| Compound | Space group | Method | abs. cross section per particle volume (small sphere in water, 400–700 nm) [μm²/μm³] | abs. cross section per particle volume (small sphere in water, 700–1350 nm) [μm²/μm³] |
|---|---|---|---|---|
| SrAgZnGa2 | I-4m2 | r2SCAN | 21 | 6.3 |
| GaSiSrZn₂ | #44 | r2SCAN | 9.7 | 7.2 |